Calculated properties

[Boltzmann equation in PET-MAD, on a structure that the potential relaxed and DFT didn't] Al3SbTe3 [Pm], temperature: 300: wave-like tunneling fraction of κ_L at 300 K from the Boltzmann transport equation with a machine learning potential = 0.00 %, MLIP-BTE ratio of four-phonon to total scattering for heat-conducting modes at T = 300 K = 13.0 %, phonon mean-free-path at a normalised accumulated thermal conductivity of 0.5 at 300 K (Peierls–Boltzmann equation, ML interatomic potential) = 42.7 nm, a-axis lattice thermal conductivity at 300 K (BTE, machine-learned potential) = 4.50 W/m-K, MLIP-BTE κ_l ∥ b at 300 K = 9.72 W/m-K, lattice thermal conductivity along the c axis at 300 K (BTE, MLIP) = 5.44 W/m-K
[r2SCAN+rVV10] Hg3Te2I2(111) surface [Cmm2] (remark: may be polar): surface energy = 0.31 J m-2
[HSE06] PdSe2 [C2/c]: calculated direct gap E_g^dir = 1.02 eV, calculated E_g^SOC = 0.89 eV, mass density = 6.90 g/cm^3, formation energy with respect to competing phases = 36 meV/atom; vs observed: PdSe2 (distorted pyrite-type orthorhombic, Pbca): density = 6.77 g/cm³; PdSe2 (orthorhombic, Pbca): band gap = 0.4 eV (polycrystal, thermal gap, p-type)
[HSE06] CaRu2H6 [Pnma]: calculated band gap E_g = 1.76 eV
[r2SCAN] chalcopyrite GaAlAs2: calculated band gap E_g = 1.80 eV
[r2SCAN] NaBi3Se5 [C2/m]: electronic part of the relative permittivity (ε_el) = 13.43
[r2SCAN] Nb4Be2C5 [P-3m1]: modulus of elasticity in shear = 220 GPa, Young's modulus E = 525 GPa
[Boltzmann equation in PET-MAD, on a structure that the potential relaxed and DFT didn't] PbAl2O4 [Ama2], temperature: 300: mean LTC at 300 K (phonon Boltzmann equation, machine-learned force field) = 2.51 W/m-K, MLIP-BTE lattice thermal conductivity κ_L in the best-conducting direction at 300 K = 3.26 W/m-K, lowest principal lattice thermal conductivity (LTC) at 300 K from a phonon BTE calculation with a machine learning potential (MLP) = 2.09 W/m-K, ratio of κ_L along the most conductive direction to that along the least conductive at 300 K (Boltzmann transport, ML interatomic potential) = 1.56, average isotopically pure lattice thermal conductivity at 300 K (BTE, machine-learning potential) = 2.52 W/m-K, mean relative phonon linewidth at 300 K (BTE, machine-learning potential) = 2.91 %